First-principles data

Compound, Case, Theory, Remark, Result
CNC(CH3)NC(a) → CH3CNC(a) + CN(a) on the ruthenium (0001) surface, -, harmonic transition-state theory on RPBE//rev-vdW-DF2, -, "log10 of the forward rate constant in s⁻¹ (200 °C) -7.0; log10 of the forward rate constant in s⁻¹ (300 °C) -3.7; log10 of the forward rate constant in s⁻¹ (400 °C) -1.3; log10 of the backward rate constant in s⁻¹ (300 °C, per site at unit coverages) 3.3"
reaction Mo(CH2CHCH2)Cp(CO)2* → Mo(CH2CHCH2)Cp(CO)* + CO* on Mo(110) precovered with 1.1 (Cp) per nm², slab cell with a surface area of 1.75 nm², harmonic transition-state theory on RPBE//rev-vdW-DF2, "it may split as it lands; may be too fast, as any rise to the separated fragments isn't counted", log10 of the forward rate constant in s⁻¹ (200 °C) 9.2; log10 of the forward rate constant in s⁻¹ (300 °C) 9.8; log10 of the forward rate constant in s⁻¹ (400 °C) 10.2